| Compound | Space group | Method | Surface energy [J/m²] |
|---|---|---|---|
| Be$_{2}$HgTe$_{3}$(100) surface | Imm2, #44 | r2SCAN+rVV10 | 0.4 |
| Al$_{2}$Rh(311) surface | Fm-3m, #225 | r²SCAN | 1.5 |